{"formula": "amorphous HfO2 on amorphous SiO2", "case": "Hf atom (bonded to 7 O at 2.03 to 2.33 Å; 0.2 Å into the amorphous HfO2 from the interface) in a stack", "xc": "HSE06 hybrid DFT", "remark": "one small model of the interface", "IAO partial charge on Hf in the ground state [e]": 1.64}
{"formula": "a-HfO2-coated a-Al2O3", "case": "Hf atom (bonded to 6 O at 1.93 to 2.79 Å; 2.5 Å from the defect's centre; 1.1 Å into the amorphous HfO2 from the interface) at an O vacancy (charge +2; 1.0 Å into the amorphous Al2O3 from the interface) in a stack", "xc": "HSE06 hybrid DFT", "remark": "one small model of the interface; includes a wider rearrangement of the stack", "IAO partial charge on Hf in the ground state [e]": 1.60}